Crystal, Space group, Case, Theory, Remark, Result
Ga2Al5As7, R3m, "neutral Al-on-Ga antisite (site 1 of 2), 42-atom cell, from the pure elements", vdW-DF3-opt1, doubtful: it includes the strain energy of another functional's geometry, formation energy -0.38 eV
cubic Nb-Mo compound NbMo3, Fm-3m, "Mn dopant on a Mo site (next to 8 Mo), x_Mn = 8.33%", vdW-DF-cx, doubtful, density of states within about 0.4 eV of the Fermi energy 0.562 states/eV per atom
AuBi2As (gold bismuth arsenide), -, "(11-20)-oriented film, with a thickness of about 10 Å, orientation given in the ordered crystal's own axes", HSE06 hybrid DFT, -, work function 4.39 eV
Pt3AgCu2Al2, Pmmm, "neutral Al-on-Cu antisite, 32-atom cell", HSE06 hybrid DFT, -, density of states within about 0.4 eV of the Fermi energy 0.205 states/eV per atom
tetragonal Sc-Rh-Pt compound Sc3Rh2Pt, P4/mmm, "Ti dopant on a Sc site (next to 4 Pt and 4 Rh), x_Ti = 16.7%", OFR2, -, density of states within about 0.4 eV of the Fermi energy 0.701 states/eV per atom
orthorhombic Al2Ga2N2PSb, Amm2, -, r2SCAN meta-GGA, -, average distance d_avg from Al to the 2 nearest atoms 1.987 Å
orthorhombic Ni-Cu-Sn compound NiCuSn2, Pmma, "neutral vacancy on the Cu sublattice, cell size N_atoms = 32", DFT (PBEsol), -, density of states within about 0.4 eV of the Fermi energy 0.511 states/eV per atom
(11-20) trigonal CaMg2PBi surface, P3m1, film thickness 4.5 Å, HISS, -, calculated electronic band gap 1.99 eV
cubic Fe-Pt compound Fe7Pt, Im-3m, "neutral interstitial N atom, cell size N_atoms = 32", r2SCAN meta-GGA, -, density of states within about 0.4 eV of the Fermi energy 0.510 states/eV per atom; DOS spin polarization near EF -37.84 %; net magnetic moment of the simulation cell (spin only) 79.83 Bohr magnetons; maximum local spin moment 2.976 Bohr magnetons
(11-20) trigonal Pd-Ni-In-Bi compound PdNiIn2Bi surface, P3m1, film thickness 8.9 Å, DFT (PBEsol), -, density of states within about 0.2 eV of the Fermi energy 0.497 states/eV per atom
CrB2, P63/mmc, -, HSE06 hybrid DFT, -, density of states within about 0.4 eV of the Fermi energy 0.223 states/eV per atom
MnCo2Ge, Fm-3m, "Fe substituting for Mn, 1 in 8", r2SCAN meta-GGA, -, length of lattice vector a 5.686 Å; average nearest-neighbor distance at the 8-coordinate dopant site 2.435 Å; atomic volume change ΔΩ/Ω0 0.055 %